First-principles data

| crystal | case | functional | remark | result |
|---|---|---|---|---|
| Si(SiH3)2(OH)-SiH3 + CH3CO3H reaction (aqueous Si-Si oxidation, cluster model of Si) | 3 additional explicit water molecules, 1 M etchant, stepwise oxidation | LC-ωPBE-D3(BJ)/SMD//B3LYP-D4 | this method missed its lab check | ΔG(separated reactants → reactant complex) at 25 °C 22.2 kJ mol⁻¹; relative Gibbs energy of TS1 (Si-O formation, 25 °C, separated reactants taken as zero) 90.6 kJ mol⁻¹; G(adduct intermediate) − G(separated reactants) at 25 °C 88.9 kJ mol⁻¹; Gibbs free energy of TS2 (Si–O bond formation, Si–Si and O–O bond cleavage) relative to the separated reactants at 25 °C 104.7 kJ mol⁻¹; ΔGPC relative to isolated reactants (T = 25 °C) -497.9 kJ mol⁻¹ |
| the aqueous cleavage of the Si-C bond of SiF3-CH2CH2SiH3 (a cluster model of SiC or SiCO) by water | 3 further explicit waters, in pure water, associative path | ωB97M-V/SMD//B3LYP-D4 | this method missed its lab check | ΔG(separated reactants → reactant complex) at 25 °C 22.4 kJ mol⁻¹; ΔG_TS1 vs. isolated reactants (Si–O bond making plus 2 H transfers, T = 25 °C) 60.1 kJ mol⁻¹; G(adduct intermediate) − G(separated reactants) at 25 °C 33.0 kJ mol⁻¹; ΔG(25 °C) for separated reactants → TS2 (3 H transfers accompanying Si–C cleavage) 148.3 kJ mol⁻¹; ΔGPC relative to isolated reactants (T = 25 °C) -60.7 kJ mol⁻¹ |
| Ge–H bond-breaking reaction between the HF2⁻ anion and the Ge model cluster GeH(GeH3)2-H with water as solvent | reactants plus 3 explicit H2O, etchant conc. 1 M, direct non-adduct route | ωB97M-V/C-PCM//B3LYP-D4 | this method missed its lab check | ΔG(separated reactants → reactant complex) at 25 °C 43.3 kJ mol⁻¹; activation free energy ΔG‡ for Ge–H scission with Ge–F bond formation and H transfer at 25 °C (referenced to infinitely separated reactants) 140.2 kJ mol⁻¹; ΔGPC relative to isolated reactants (T = 25 °C) 21.9 kJ mol⁻¹ |
| the aqueous cleavage of the Al-O bond of Al(OH)2(H2O)-OSi(OH)3 (a cluster model of a silicate of Al) by HF with H3O⁺ | 3 further explicit waters, etchant at 1 mol/L, its parts already together, a path on which the metal first binds the new group | ωB97M-V/C-PCM//B3LYP-D4 | this method missed its lab check; includes the metal's uptake of water; the metal may hold too few waters; forms with a further bridge, which can be much lower, were left out | ΔG(separated reactants → reactant complex) at 25 °C -47.9 kJ mol⁻¹; activation free energy ΔG‡ from the isolated reactants to TS1 at 25 °C (H transfer with formation of the Al-F bond) -18.0 kJ mol⁻¹; free-energy difference at 25 °C (first intermediate, with the bond intact and a non-water entering group attached to the metal, minus separated reactants) -123.8 kJ mol⁻¹; Gibbs free energy change from the isolated reactants to the second transition state (involving 2 H transfers) at 25 °C -74.6 kJ mol⁻¹; free energy of intermediate 2, with the bond unbroken and a new non-aqua ligand on the metal centre, relative to the isolated reactants at 25 °C -82.5 kJ mol⁻¹; Gibbs free energy change from the isolated reactants to transition state 3 (aluminum–oxygen bond scission) at 25 °C -32.7 kJ mol⁻¹ |
| cleavage of the Si–N bond of the silicon nitride cluster model Si(OH)3-NHSiH3 by HF in aqueous solution | 1 M etchant, 3 more waters treated explicitly, associative channel | DLPNO-CCSD(T)/CBS//B3LYP-D4 plus ωB97M-V/SMD solvation | this method missed its lab check | ΔG(separated reactants → reactant complex) at 25 °C 23.5 kJ mol⁻¹; relative Gibbs energy of TS1 (Si-F formation, 25 °C, separated reactants taken as zero) 53.7 kJ mol⁻¹; G(adduct intermediate) − G(separated reactants) at 25 °C -13.3 kJ mol⁻¹; G(TS2) − G(separated reactants) for the Si–N bond-breaking step at 25 °C -3.1 kJ mol⁻¹; ΔGPC relative to isolated reactants (T = 25 °C) -38.4 kJ mol⁻¹ |
| the aqueous oxidation of the Si-Ge bond of Si(OH)3-GeH3 (a cluster model of SiGe) by peracetic acid | 3 further explicit waters, etchant at 1 mol/L, multistep oxidation | r2SCAN-D4/SMD//B3LYP-D4 | this method missed its lab check | ΔG(separated reactants → reactant complex) at 25 °C 15.9 kJ mol⁻¹; activation free energy ΔG‡ from the isolated reactants to TS1 at 25 °C (H transfer with formation of the Si-O bond) 70.3 kJ mol⁻¹; free-energy difference at 25 °C (first intermediate, an adduct, minus separated reactants) 50.0 kJ mol⁻¹; ΔG of the second intermediate vs. separated reactants (adduct, 25 °C) 36.7 kJ mol⁻¹; Gibbs energy of the third transition state relative to the separated reactants (Ge-O forms, Si-Ge breaks, O-O breaks and H transfer, 25 °C) 31.2 kJ/mol; ΔGPC relative to isolated reactants (T = 25 °C) -456.0 kJ mol⁻¹ |
| the aqueous oxidation of the Si-Si bond of Si(SiH3)(OH)2-SiH3 (a cluster model of silicon) by H2O2 | 3 further explicit waters, etchant at 1 mol/L, multistep oxidation | LC-ωPBE-D3(BJ)/SMD//B3LYP-D4 | this method missed its lab check | ΔG(separated reactants → reactant complex) at 25 °C 22.8 kJ mol⁻¹; free-energy difference at 25 °C (first intermediate, an adduct, minus separated reactants) 76.6 kJ mol⁻¹; ΔG of TS2 vs. separated reactants (H transfer, 25 °C) 85.3 kJ mol⁻¹; ΔG of the second intermediate vs. separated reactants (adduct, 25 °C) 51.3 kJ mol⁻¹; Gibbs energy of the third transition state relative to the separated reactants (Si-O forms, Si-Si breaks, O-O breaks and 3 H transfers, 25 °C) 106.0 kJ/mol; ΔGPC relative to isolated reactants (T = 25 °C) -522.7 kJ mol⁻¹ |
| aqueous reaction of water with the GeO2 model cluster Ge(OH)3-OGe(OH)3 that breaks the Ge–O bond | associative mechanism, in pure water, 3 extra water molecules treated explicitly | PBE0-D3(BJ)/SMD//B3LYP-D4 | this method missed its lab check | ΔG(separated reactants → reactant complex) at 25 °C -4.2 kJ mol⁻¹; free-energy difference at 25 °C (first intermediate, an adduct, minus separated reactants) 30.8 kJ mol⁻¹; ΔG of the second intermediate vs. separated reactants (adduct, 25 °C) 44.8 kJ mol⁻¹; Int3 adduct free energy vs. free reactants (25 °C) 31.9 kJ mol⁻¹; free energy of the Ge–O bond-breaking transition state TS4 relative to the isolated reactants at 25 °C 32.9 kJ mol⁻¹; ΔGPC relative to isolated reactants (T = 25 °C) 3.9 kJ mol⁻¹ |